Simulation summary

1. Zn4Sb7AsO16 [Pm, No. 6]: r2SCAN+rVV10 calculated energy band gap 2.90 eV
2. Ti2CoRu2IrAl2 [R3m]: DFT (PBEsol) rigidity modulus 134 GPa, Young's modulus 337 GPa